First-principles data

We ran PBEsol on a neutral Cd-on-Ba antisite in Ba2CdH6 [I4/mmm] (36-atom cell, from the pure elements) and found that its formation energy is 2.7 eV.
We ran r²SCAN-L on a neutral Ni-on-Sb antisite in Ni9SiSb2 [P4/mmm] (48-atom cell, from the pure elements) (remark: doubtful: it includes the strain energy of another functional's geometry) and found that its formation energy is 0.2 eV.
When neutral antisite vanadium on the Zn sublattice in V2ZnN (vanadium zinc nitride) [R-3m] (28-atom supercell, referenced to the pure elements) is calculated with OFR2 (remark: doubtful: it includes the strain energy of another functional's geometry), the formation energy is -0.2 eV.
When neutral antisite Si on the Ge sublattice in Zn2GeSiN4 [Pm] (32-atom supercell, referenced to the pure elements) is calculated with OFR2 (remark: doubtful: it includes the strain energy of another functional's geometry), the formation energy is -2.1 eV.
When a neutral Se vacancy (site 5 of 6) in a sheet of TiSnSSe3 (36-atom supercell, referenced to the pure elements) is calculated with r²SCAN, the formation energy is 0.6 eV.
We ran r²SCAN+rVV10 on a neutral Bi-on-Sn antisite in CuSnBi [F-43m] (24-atom cell, from the pure elements) and found that its formation energy is 0.2 eV.
When a neutral O vacancy (next to 1 Co and 1 Ge) in Sr2CoGe2O7 [P-421m] (48-atom supercell, referenced to the pure elements) is calculated with r²SCAN, the formation energy is 3.6 eV.
When a neutral Se vacancy (site 1 of 2) in TiSn3S4Se4 [C2] (24-atom supercell, referenced to the pure elements) is calculated with SevenNet-0 (machine-learned potential), the formation energy is 0.8 eV.
When a neutral Al self-interstitial in YAgAl intermetallic [P31m] (54-atom supercell, referenced to the pure elements) is calculated with PET-OMat-S (machine-learned potential), the formation energy is 1.7 eV.
We ran MS-B86bl on a neutral W vacancy in TiW2NbSe8 (titanium tungsten niobium selenide) [P-6m2] (36-atom supercell, referenced to the pure elements) (remark: doubtful: it includes the strain energy of another functional's geometry) and found that its formation energy is 4.9 eV.
When a neutral Ba vacancy in Ba2GaAl4Si3 (barium gallium aluminum silicide) [P-4m2] (30-atom supercell, referenced to the pure elements) is calculated with vdW-DF3-opt2 (remark: doubtful: it includes the strain energy of another functional's geometry), the formation energy is 2.5 eV.
We ran PBEsol on neutral antisite Co on the Pt sublattice (next to 4 Co, 6 Ni and 2 Pt) in Co2Pt3Ni4 intermetallic [C2/m] (36-atom supercell, referenced to the pure elements) and found that its formation energy is 0.2 eV.
When neutral antisite Nb on the W sublattice (next to 6 Ge and 4 Si) in Nb2W2Ge3Si5 [Pmm2] (24-atom supercell, referenced to the pure elements) is calculated with TM (remark: doubtful: it includes the strain energy of another functional's geometry), the formation energy is -0.7 eV.
We ran SevenNet-0 (machine-learned potential) on neutral antisite In on the Al sublattice (site 4 of 4) in In2Al2N3Sb [Pm] (32-atom supercell, referenced to the pure elements) (remark: doubtful: it relaxed to a cell whose proportions differ from the given one's by over 8%) and found that its formation energy is 2.5 eV.
When a neutral Cl vacancy (site 1 of 3) in CsAlCl4 [Pnma] (24-atom cell, from the pure elements) is calculated with r²SCAN, the formation energy is 4.1 eV.
When a neutral S vacancy (next to 2 Cu and 2 Pt) in PtCuPS2 [Cmc21] (30-atom supercell, referenced to the pure elements) is calculated with r²SCAN+SOC (remark: doubtful: it includes the strain energy of another functional's geometry), the formation energy is 2.3 eV.
We ran r²SCAN+D3(BJ) on neutral C in an interstitial position in Ti3GeN [Cmcm] (30-atom supercell, referenced to the pure elements) and found that its formation energy is 1.7 eV.
We ran PBEsol on a neutral Ni vacancy (site 1 of 2) in HfTaNi6 intermetallic [P-6m2] (24-atom supercell, referenced to the pure elements) and found that its formation energy is 1.9 eV.
When a neutral Se vacancy (site 2 of 4) in KLaGeSe4 [P21] (28-atom supercell, referenced to the pure elements) is calculated with r²SCAN, the formation energy is 1.6 eV.
When neutral antisite In on the Sc sublattice (site 2 of 2) in MgSc4In3 intermetallic [Pmma] (32-atom supercell, referenced to the pure elements) is calculated with HSE06 (remark: doubtful: it includes the strain energy of another functional's geometry), the formation energy is 0.7 eV.
We ran r²SCAN on a neutral Se vacancy (next to 1 Cd and 3 Mg) in Mg2Cd2Se3Te [Cm] (32-atom cell, from the pure elements) and found that its formation energy is 4.0 eV.
We ran PBEsol on neutral antisite P on the Al sublattice (site 2 of 2) in InAl4P2As3 [I-4m2] (30-atom supercell, referenced to the pure elements) and found that its formation energy is 2.7 eV.
We ran r²SCAN on a neutral Mn vacancy (4-fold site) in BaSr2Mn2Si4O14 [C2] (46-atom supercell, referenced to the pure elements) and found that its formation energy is 7.5 eV.
We ran PET-OMat-S (machine-learned potential) on neutral antisite Ti on the vanadium sublattice in TiV2Mn intermetallic [Immm] (36-atom supercell, referenced to the pure elements) and found that its formation energy is 0.2 eV.
When a neutral Al vacancy in VAl2Cl8 [C2/c] (44-atom cell, from the pure elements) is calculated with r²SCAN+rVV10 (remark: doubtful: it includes the strain energy of another functional's geometry), the formation energy is 4.6 eV.
When neutral antisite Y on the Mg sublattice in Mg3Y3PdAuCu [P3] (27-atom supercell, referenced to the pure elements) is calculated with SG4 (remark: doubtful: it includes the strain energy of another functional's geometry), the formation energy is 0.4 eV.
We ran MACE-MPA-0 (machine-learned potential) on a neutral O vacancy (site 4 of 4) in distorted-rutile niobium dioxide [I41/a] (in the oxygen-rich limit, using a cell of 48 atoms) and found that its formation energy is 5.1 eV.
We ran r²SCAN on a neutral In self-interstitial in InAuNiSn intermetallic [P3m1] (36-atom supercell, referenced to the pure elements) and found that its formation energy is 0.9 eV.
When a neutral Bi vacancy (site 1 of 2) in Ca8Bi5S (calcium bismuth sulfide) [I-4] (28-atom supercell, referenced to the pure elements) is calculated with r²SCAN+D4 (remark: doubtful: it includes the strain energy of another functional's geometry), the formation energy is 1.2 eV.
When a neutral Sb vacancy in a sheet of GaAl3N3Sb (32-atom supercell, referenced to the pure elements) is calculated with TM (remark: doubtful: it includes the strain energy of another functional's geometry), the formation energy is 0.6 eV.
When neutral antisite As on the Ga sublattice (site 2 of 3) in In4Ga3As7 (indium gallium arsenide) [P1] (28-atom supercell, referenced to the pure elements) is calculated with HSE06, the formation energy is 2.3 eV.
We ran r²SCAN on a neutral Cu vacancy in TiRhCuSn [F-43m] (32-atom cell, from the pure elements) and found that its formation energy is -0.4 eV.